Formula & Symmetry & Case & Theory & Result \\
\hline
NbSn2PtS8 & P2/m & - & r²SCAN+D3(BJ) & energy of formation -0.65 eV per atom \\
Pb7S5Se2 & C2/m & +1.5% biaxial strain in the (001) plane & HSE06 & volume 27.8 Å³ per atom \\
IrAgCoCu & P3m1 & - & revTPSS & calculated band gap 0.00 eV \\
MgTe & P42/mnm & - & r²SCAN & onset of strong absorption (10 per μm) 3.888 eV; reflectance at 589 nm 16.84 %; refractive index at 589 nm 2.392; extinction coefficient at 589 nm 0.000; refractive index at 193 nm 1.775; extinction coefficient at 193 nm 2.229 \\
Ca$_2$Mo$_2$NO$_5$ & P4/mmm & on the lattice of Sr2Mo2NO5 & PBEsol & calculated band gap 0.00 eV \\
Ga$_3$AlBN$_5$ & R3m & - & HSE06 & calculated smallest direct gap 3.848 eV \\
InAlTe2 & Cm & +3% uniaxial strain along [100] & PBEsol & volume 29.9 Å³ per atom \\
Cu$_2$SnTe$_3$ & Imm2 & at 3 GPa & r²SCAN & longest distance from Cu to its first shell of neighbours 2.537 Å; change in volume -5.042 % \\